First-principles data

Nb$_{3}$Ru (Pm$\bar{3}$n, #223) by r²SCAN → formation energy -0.25 eV per atom
ZnPbHg$_{6}$S$_{8}$ (Pm, #6) by HSE (remark: doubtful: it includes the strain energy of another functional's geometry) → formation energy -0.29 eV per atom
Pt2TaTe6 (C2/m) by rev-vdW-DF2 → formation energy -0.24 eV per atom
Zr5Ge (P-62m) by GGA-PBEsol → formation energy -0.21 eV per atom
AgBa$_{2}$Fe$_{2}$N$_{3}$ (Cc, #9) by r²SCAN → formation energy -0.54 eV per atom
Ir$_{4}$ZnGa$_{3}$ (R$\bar{3}$m, #166) by r²SCAN → formation energy -0.45 eV per atom
RbKP6 (P4/mcc) by PET-MAD-S 1.6 (machine-learned potential) → formation energy 0.05 eV per atom
lithia (P4$_{2}$/mnm, #136) by DFT-LDA → formation energy -2.12 eV per atom [measured: Li2O (Fm-3m): formation enthalpy -599 kJ/mol (298 K)]
RuCo3Ni4Ge4 (P3m1) by PET-OMat-S (machine-learned potential) → formation energy -0.14 eV per atom
Ta$_{2}$V$_{2}$Si$_{4}$As$_{3}$P (I4mm, #107) by AM05 (remark: doubtful: it includes the strain energy of another functional's geometry) → formation energy -0.56 eV per atom
Au2In2Sn (P-3m1) by DFT-LDA (remark: doubtful: it includes the strain energy of another functional's geometry) → formation energy -0.09 eV per atom
Mn4Fe2PbSn (P-4m2) by OFR2 (remark: not the ground state; doubtful: it includes the strain energy of another functional's geometry) → formation energy 0.30 eV per atom
Cr$_{3}$Al$_{4}$In$_{4}$ (Cm, #8) by GGA-PBEsol (remark: not the ground state) → formation energy 0.22 eV per atom
Sn$_{4}$Ga$_{2}$S (C2/m, #12) by GGA-PBEsol → formation energy -0.06 eV per atom
MgPbSnS$_{3}$ (P3m1, #156) by r²SCAN → formation energy -0.85 eV per atom
WPBi (I4/mmm, #139) by PET-OMat-S (machine-learned potential) (remark: doubtful: it includes the strain energy of another functional's geometry) → formation energy -0.02 eV per atom
LaCdGa2Al4 (P4/mmm) by HSE (remark: doubtful: it includes the strain energy of another functional's geometry) → formation energy -0.23 eV per atom
In$_{7}$As$_{4}$Sb$_{3}$ (R3, #146) by DFT-LDA → formation energy -0.16 eV per atom
BaAlSiF (P4/nmm) by GGA-PBEsol → formation energy -1.68 eV per atom
YPt2Ge2 (P4/nmm) by r²SCAN (remark: doubtful: it includes the strain energy of another functional's geometry) → formation energy -0.95 eV per atom
Hf$_{4}$SnS$_{10}$ (C2/m, #12) by r2SCAN+D3(BJ) → formation energy -1.61 eV per atom
TiSnZrS$_{3}$Se$_{3}$ (R3, #146) by TPSS (remark: doubtful: it includes the strain energy of another functional's geometry) → formation energy -1.00 eV per atom
LiMnO4 (Cmcm) by GGA-PBEsol → formation energy -1.53 eV per atom
Fe$_{4}$ZnGaN$_{2}$ (P$\bar{6}$m2, #187) by MS0 (remark: doubtful: it includes the strain energy of another functional's geometry) → formation energy 0.03 eV per atom